crystal & space group & system & method & remark & result \\
\hline
Nb2Cr3Ru & R-3m & - & HSE06 & doubtful: it includes the strain energy of another functional's geometry & E_form 0.51 eV atom⁻¹ \\
Nb4ZnC2As & P-6m2, hexagonal & +0.75% equibiaxial strain in (0001) & r2SCAN & - & density of states within about 0.2 eV of the Fermi energy 0.335 states/eV per atom; strain-induced change in total energy 1.531 meV per atom; half-trace of the in-plane stress tensor (compression negative) 2.374 GPa \\